First-principles data

* BiSbS3 [Cm]: PBE+D3(BJ) unit-cell parameter a 6.849 Å, b 11.86 Å, c-axis length 9.371 Å, density 5.764 g/cm^3, mean distance to the closest neighbouring atom 2.700 Å, β (conventional cell) 104.1 degrees
* rhombohedral ordered Si₀.₅Ge₀.₃Sn₀.₂ [No. 160], antimony substitutional on tin (SbSn) (next to 4 Si), with 16.7% antimony: DFT (r2SCAN) unit-cell parameter a 4.053 Å, c-axis length 49.84 Å, ⟨d⟩ from the doped site to its 4 NNs 2.582 Å, per-atom volume change ΔV/V_0 -0.084 %